Calculated properties

Crystal & Symmetry & Functional & Gallium 4s occupation number per atom & DOS-weighted average of E − E$_F$ over occupied Ga 4s states [eV] & Gallium 4p occupation number per atom & DOS-weighted average of E − E$_F$ over occupied Ga 4p states [eV] & Aluminum 3p occupation number per atom & DOS-weighted average of E − E$_F$ over occupied Al 3p states [eV] \\
\hline
Ca2Ga3Al & Cm & r²SCAN & 1.2 & -6.87 & 2.6 & -2.97 & 2.4 & -3.16 \\